Computed values

Task: estimate the r2SCAN result for a pair of substitutional Ni and Cl atoms on the Cu sublattice of cubic copper (Cu) (Fm-3m) (108-site supercell, pair separation 3.72 Å, lattice-site separation 3.57 Å, 4 common host neighbors).
Answer: change in the relaxation volume on pairing 0.0 Å³, largest displacement of a host atom 0.10 Å, Bader charge of Ni -0.08 e, shortest Ni-Cu distance 2.50 Å, displacement of Ni off the lattice site 0.04 Å and Bader charge of Cl -0.61 e

Task: estimate the r2SCAN result for interstitial B paired with interstitial H in cubic molybdenum (Mo) (Im-3m) (108-site cell, pair separation 2.41 Å, 2 common host neighbours, B with 6 and H with 4 Mo neighbours).
Answer: change in the relaxation volume on pairing -0.3 Å³, largest displacement of a host atom 0.42 Å, Bader charge of B -0.98 e, shortest B-Mo distance 1.99 Å, Bader charge of H -0.49 e and shortest H-Mo distance 1.84 Å

Q: What does r2SCAN give for interstitial hydrogen paired with off-centre substitutional oxygen on the nickel site in cubic nickel monoaluminide (NiAl) (Pm-3m) (CsCl-structured host, 108-site supercell, separation 4.10 Å, disjoint first-neighbour shells, local environment of H: 2 Ni and of O: 4 Al, 1 Ni)?
A: The change in the relaxation volume on pairing is 0.1 Å³, the largest displacement of a host atom is 0.29 Å, the Bader charge of H is -0.61 e, the shortest H-Ni distance is 1.57 Å, the Bader charge of O is -1.72 e and the shortest O-Al distance is 1.95 Å.